Task: estimate the rVV10 result for GaAsP2S6 [R3] (on the lattice of GaAsP2Se6).
Answer: mean nearest-neighbour (NN) spacing 2.251 Å and average distance from the S site to its first coordination shell 2.082 Å

Q: What does GGA-PBEsol give for In$_{2}$P$_{3}$ [C2/m, No. 12] (at the lattice parameters of Au$_{2}$P$_{3}$)?
A: The mean nearest-neighbour (NN) spacing is 2.306 Å and the mean distance d$_{avg}$ of the 2 nearest atoms from the In site is 2.547 Å.

Q: What does GGA-PBEsol give for Al$_{2}$Bi$_{3}$In$_{2}$P [Pmm2, No. 25] (strained +2.25% in shear between [001] and [100])?
A: The mean nearest-neighbour (NN) spacing is 2.616 Å, the smallest first-neighbour distance of bismuth is 2.724 Å and the maximum first-shell Bi–neighbour separation r$_{max}$ is 2.881 Å.

Q: What does r²SCAN give for AsNb$_{4}$P$_{5}$Ta$_{2}$ [Imm2, No. 44] (+3% strain along the [001] axis, no transverse cell relaxation)?
A: The mean nearest-neighbour (NN) spacing is 2.565 Å, the smallest first-neighbour distance of tantalum is 2.547 Å and the maximum first-shell Ta–neighbour separation r$_{max}$ is 2.611 Å.

Q: What does GGA-PBE give for MnP-type IrSi [Pnma] (+2.25% shear strain between [100] and [010])?
A: The mean nearest-neighbour (NN) spacing is 2.415 Å, the smallest first-neighbour distance of iridium is 2.415 Å and the maximum first-shell Ir–neighbour separation r$_{max}$ is 2.601 Å.

Q: What does GGA-PBE give for InGaAl2O6 [R3] (+1% biaxial strain in the (0001) plane, other dimensions held)?
A: The mean nearest-neighbour (NN) spacing is 1.940 Å, the smallest first-neighbour distance of aluminum is 1.901 Å and the maximum first-shell Al–neighbour separation r$_{max}$ is 2.029 Å.

Task: estimate the GGA-PBEsol result for ordered Cd$_{0.5}$Zn$_{0.5}$S$_{0.25}$Te$_{0.75}$ [Cm, No. 8] (at the lattice parameters of Mg$_{2}$Zn$_{2}$STe$_{3}$).
Answer: mean nearest-neighbour (NN) spacing 2.528 Å and mean distance d$_{avg}$ of the 4 nearest atoms from the Cd site 2.705 Å

Task: estimate the GGA-PBE result for AlBiO$_{3}$ [R3m, No. 160] (+1.5% strain along the [11-20] axis, no transverse cell relaxation).
Answer: mean nearest-neighbour (NN) spacing 1.963 Å, smallest first-neighbour distance of bismuth 2.278 Å and maximum first-shell Bi–neighbour separation r$_{max}$ 2.284 Å

Q: What does rev-vdW-DF2 give for AlB$_{2}$N$_{3}$ [Cm, No. 8] (strained +3.6% in shear between [010] and [100])?
A: The mean nearest-neighbour (NN) spacing is 1.543 Å, the smallest first-neighbour distance of boron is 1.480 Å and the maximum first-shell B–neighbour separation r$_{max}$ is 1.493 Å.

Task: estimate the r²SCAN result for Bi$_{2}$InO$_{6}$Sc [R3, No. 146] (strained +6.75% in shear between [0001] and [11-20]).
Answer: mean nearest-neighbour (NN) spacing 2.114 Å, smallest first-neighbour distance of oxygen 2.051 Å and maximum first-shell O–neighbour separation r$_{max}$ 2.668 Å

Q: What does GGA-PBEsol give for BeInN [P2$_{1}$/c, No. 14] (at the lattice parameters of LiBeN)?
A: The mean nearest-neighbour (NN) spacing is 1.723 Å and the mean distance d$_{avg}$ of the 11 nearest atoms from the In site is 2.436 Å.

Q: What does GGA-PBEsol give for a nanosheet of BrFN$_{2}$Ti$_{2}$ (+1% in-plane biaxial strain)?
A: The mean nearest-neighbour (NN) spacing is 2.101 Å, the vertical height h between the lowest and highest atoms is 4.833 Å, the smallest first-neighbour distance of nitrogen is 1.984 Å and the maximum first-shell N–neighbour separation r$_{max}$ is 2.013 Å.